Calculated properties

## the transition state of the gas-phase protolysis GeCl4 + (CH3)3CNH2 → GeCl3NHC(CH3)3 + HCl, singlet path
ωB97X-D3(BJ) results
length of the breaking Ge–Cl bond: 3.11 Å
Mayer bond index of the breaking Ge···Cl bond: 0.23
length of the breaking H–N bond: 1.12 Å
Mayer bond index of the breaking H···N bond: 0.66
bond-forming Ge···N distance: 1.91 Å
BO_Mayer(Ge–N) of the forming bond: 0.81